Calculated properties

When a sheet of TiSnS<sub>4</sub> is calculated with DFT-HSE06, the CBM depth below vacuum is 6.09 eV. We ran RPBE on Cd<sub>Al</sub> (next to 1 Al and 3 S) in a sheet of ordered AlSe<sub>0.5</sub>S<sub>0.5</sub> (7.14% Cd) (remark: doubtful) and found that its CBM depth below vacuum is 5.44 eV. We ran DFT-PBEsol on the (010) surface of InAl3As4 in Cm (8.2 Å film) and found that its CBM depth below vacuum is 4.21 eV. When the (010) surface of Hg2ZnTe3 in Imm2 (6.9 Å film) is calculated with DFT-PBEsol, the CBM depth below vacuum is 4.07 eV.